PBEsol+DMFT gives AlCNOTi$_4$ in No. 44 a largest persistent d-electron local moment in the paramagnet of 0.073 Bohr magnetons, a max. d-shell μ$_{inst}$ of 1.545 Bohr magnetons and a quasiparticle mass enhancement factor m*/m$_b$ of 1.177. vdW-DF3-opt1 predicts that Au$_2$Ge$_3$Sr$_2$ in No. 11 has a density of states N(E) averaged over approximately E$_F$ ± 0.4 eV of 0.350 states/eV per atom. DFT-HSE06 predicts that a neutral vacancy on the Ta sublattice ($\mathrm{V_{Ta}}$) (next to 2 Mo and 6 W) in MoTa$_6$W$_5$ in No. 71 (24 atoms per supercell) has a density of states N(E) averaged over approximately E$_F$ ± 0.4 eV of 0.695 states/eV per atom. MACE-MPA-0 (machine-learned potential) gives the (11$\bar{2}$0) facet of Ge$_2$HfO$_6$Ti in No. 160 (11.2 Å slab) a surface formation energy of 0.61 J/m^2. DFT-r2SCAN predicts that CoIr in No. 166 has a volume of 12.8 Å^3/atom. DFT-r2SCAN predicts that a (10-10)-oriented RuSiZn2 surface in P6_3/mmc (d_slab = 10.3 Å) (remark: doubtful) has a density of states N(E) averaged over approximately E$_F$ ± 0.2 eV of 0.410 states/eV per atom. AM05 predicts that the (10-10) surface of La3In2Ge in P-3m1 (18.6 Å film) has an E$_{vac}$ − E$_F$ of 2.59 eV. DFT-HSE06 predicts that Ge incorporated on the Bi sublattice ($\mathrm{Ge_{Bi}}$) in BiTi$_6$Zn in No. 200 (sublattice concentration 1/4) has a substitution energy of -1.40 eV.